Calculations on the gas-phase EI fragmentation pathway BaF₂ + e⁻ → BaF + F⁺ + 2e⁻ with r²SCAN-D4//ωB97X-D3(BJ) (remark: not checked against measurements) yield a thermochemical threshold energy at 0 K of 23.59 eV.
With B2GP-PLYP-D3(BJ)//ωB97X-D3(BJ), we obtain for the HCO⁺ + CF₃ + 2e⁻ fragmentation channel of gas-phase CF₃CHO under electron impact (parent molecule: trifluoroacetaldehyde) (remark: this method's mean absolute error is over its lab check's limit) a thermochemical threshold energy at 0 K of 11.57 eV.